DFT results

The (110) surface of zinc-blende CdTe in F-43m (6.9 Å film) was studied in vdW-DF (remark: doubtful: it includes the strain energy of another functional's geometry), where its surface energy equals 0.31 J/m2. Within PBEsol+U, a (100) slab of beta-copper aluminum dioxide (7.8 Å film) (remark: doubtful: it includes the strain energy of another functional's geometry) is found to have a surface energy of 1.51 J/m2.